First-principles data

rev-vdW-DF2 gives the band of the bend of CH bonded to two C and Ru (mixed with the skeletal bend at CH bonded to two C and Cu; bend of CH bonded to two C and Cu; the 6th highest in wavenumber of 6 such; 6 modes per cell) at the reacting site after the step RuCp2 → Ru(C5H5)* + C5H5* on bare Cu(111) (0.9 nm² cell) (remark: not checked against measurements; the product may have lower forms) an IIR per cell (E ⊥ surface) of 13 km/mol. r2SCAN molecular dynamics gives the recoil ejection of O from the surface of rearranged form of fluorinated β-Ga2O3(010), with terminal F and bridging F (O recoil perpendicular to and away from the surface, site 3.01 Å below the outermost atom, 4 O–Ga surface bonds, cell area 1.37 nm², 0 K) (remark: not checked against measurements) an estimated kinetic energy remaining in the outward motion of O once free of the surface, given a recoil of 11.9 eV of 0.71 eV. r2SCAN molecular dynamics gives one impact of a neutral 75 eV Ar atom on F/Si(100) at a coverage of 13.5 atoms/nm² (starting from the clean p(2×2) buckled-dimer surface) (0° incidence, aimed 0.1 Å from the midpoint of the widest opening between the uppermost atoms, line of flight 1.44 Å from a F atom lying 0.5 Å beneath the top and 0.89 Å from a Si atom lying 3.5 Å beneath the top, T_slab = 0 K, depths below the topmost host atom (negative above)) (remark: one trajectory, not a mean) a potential energy gain after 0.7 fs of -0.02 eV, a potential energy gain after 4.1 fs of 0.00 eV, a potential energy gain after 7.5 fs of 0.24 eV, a potential energy gain after 10.9 fs of 1.32 eV, a potential energy gain after 14.4 fs of 4.56 eV and a potential energy gain after 17.9 fs of 6.64 eV. r2SCAN-D4/SMD//B3LYP-D4 predicts that the reaction HF + In(OH)₂(NHInCl₂(H₂O))(H₂O) → In(OH)₂(NH₂)(H₂O) + InFCl₂(H₂O) in water (undissociated species, c = 1 mol/L, pure H2O as implicit solvent only) (remark: checked against only a few measurements; the continuum hydrates HF too weakly) has a reaction free energy at 25 °C of -25.6 kJ mol⁻¹. PBEsol ΔSCF on r2SCAN+rVV10 geometries gives a Cl atom (bonded to Mo) of intact adsorbed MoO2Cl2 on hydroxylated (001) surface of anatase TiO₂ with 4.7 terminal OH groups per nm² (coverage = 0.78/nm2) (remark: not checked against measurements; the real surface's full reconstruction is left out) a Cl 2p3/2 BE shift (reference: Cl attached to Mo in MoO₂Cl₂ vapor) of -1.65 eV. rev-vdW-DF2 predicts that the band of the symmetric N-H stretch of weakly hydrogen-bonded NH2 bonded to Hf and Si (one mode per cell) at the reacting site before the step N-HfCl3* + N2H4 → N-HfCl2(NHNH2)* + HCl (earlier: HfCl4 binds at N-H and loses Cl as HCl) on β-Si₃N₄(0001) with NH₂ and NH coverages of 6.0 and 6.0 nm⁻² (cell covering 1.5 square nanometres) (remark: such values missed their lab check in r2SCAN+rVV10) has a wave number (harmonic) of 3349 1/cm. r2SCAN-D4/SMD//B3LYP-D4 predicts that Hf–N bond cleavage in Hf(OH)₃-NHHf(OH)₃ (a cluster model of an oxidized hafnium nitride surface) by H₃PO₄ in aqueous solution (3 additional explicit water molecules, 1 M etchant, alternative to the lowest pathway found, incoming group binds to the metal first) (remark: this method missed its lab check; the metal has fewer neighbors than in many solids, so may react far more easily than its film; the metal may hold too few waters; ωB97M-V's barriers on metals are below measured ones; forms with a further bridge, which can be much lower, were left out) has an overall free-energy barrier ΔG‡ (25 °C, largest climb from the reactants or any earlier minimum) of 72.4 kJ mol⁻¹. LAK on r2SCAN geometries predicts that an In atom (bonded to 5 O; to 6 O without the defect; 3.88 Å from the defect) at an O vacancy with one H 4.8 Å away (charge -1; as H on metal; the missing O was bonded to 1 In and 2 Zn; the metals nearest to the vacant site are In at 1.4 Å, Zn at 2.0 Å, Zn at 2.5 Å, Zn at 3.1 Å and Zn at 3.3 Å) in amorphous In-Ga-Zn oxide (In:Ga:Zn = 1:1:2) (remark: such values missed their lab check, which had only other elements; a learned potential made the glass; metals trap two of the electrons, and in HSE06 such forms are almost never as stable as charge +1) has a ¹¹⁵In NMR quadrupolar coupling parameter C_Q of 264 MHz. r2SCAN+rVV10 predicts that the reaction B-C + CH3OH → B-OCH3 + H-C of one molecule with one B-C bond in amorphous SiBCN with 8 at.% H (Si₂₈B₂₄N₅₄C₈H₁₀ model) (at one 1.55 Å bond picked as typical, with the attacked B bonded to 2 N and 1 C, and the leaving C to 2 B and 2 Si at angles of 99°, 111° and 118° to the bond, before the molecule comes) (remark: the glass is a bond-switching model) has a net atomic charge on the attacked B (Bader) of 2.18 e and a Bader charge q(C) of the leaving atom of -2.74 e. r2SCAN+rVV10 on r2SCAN geometries gives interstitial Ga in amorphous WO₃ (midgap Fermi level) (remark: not checked against measurements; a learned potential made the glass) a ground-state charge state of 3 e. PBEsol ΔSCF on HSE06 geometries predicts that an N atom (bonded to 4 Ga at 1.93 to 1.97 Å; 3.2 Å from the defect's centre; 6.1 Å into the GaN from the interface at the N face (000-1) of GaN) at an N vacancy (charge +1; 6.2 Å into the GaN from the interface at the N face (000-1) of GaN) in a stack of Al₀.₂₅Ga₀.₇₅N grown pseudomorphically on GaN(0001) (remark: atoms' shifts narrowly missed their lab check; one small model of the interface; the alloy is an ordered stand-in) has a N 1s core-level shift (CLS) from the mean binding energy inside the GaN in the absence of the defect of 0.36 eV, an initial-state contribution to the N 1s core-level shift relative to the mean line position inside defect-free GaN of 0.45 eV and a core-hole relaxation part of the N 1s chemical shift with respect to the mean line inside the defect-free GaN of -0.09 eV. DFT-r2SCAN predicts that interstitial Ga in amorphous Ta₂O₅ (for q = +3, averaged over cells with only the lowest-energy site of each counted) (remark: a learned potential made the glass) has an atoms-in-molecules (AIM) charge on Ga of 2.02 e and a net spin magnetization of 0.0 Bohr magnetons.